Simulation summary

| formula | space group | case | method | result |
|---|---|---|---|---|
| GaRh3O6 | R3 | temperature: 900, bands: hse06, carriers: electrons, doping: 19 | strained cells' stresses (r²SCAN) | longitudinal modulus, as AMSET was given it 382 GPa |
| Sr2AgHg2(AsO4)3 | I41/acd | - | r2SCAN meta-GGA | volume 14.1 Å³/atom |